- HfFe₆Ga₆ (space group Immm), (001)-plane biaxial strain: -1.5%: PET-OMat-S (machine-learned potential) energy relative to the unstrained structure 5.460 meV atom⁻¹, half-trace of the in-plane stress tensor (compression negative) -4.413 GPa